Simulation summary

RuO4 adsorbate on a distorted, bare cubic TaN(100) slab, intact molecule, surface coverage 0.65 nm^-2
functional: rev-vdW-DF2
remark: partly dissociated, with a bond stretched by over 18%; the thin slab distorts; the surface is metastable, as it has a lower form; a bond of the surface opens
closest bonding distance of adsorbate O to surface Ta: 1.82 Å

Ta(110) with adsorbed O2 and no other surface species or termination layer, coverage 0.81 per nm², reacted: split into 2 × O (on Ta), 1 O-O bond opened
functional: r2SCAN+rVV10
closest bonding distance of adsorbate O to surface Ta: 2.02 Å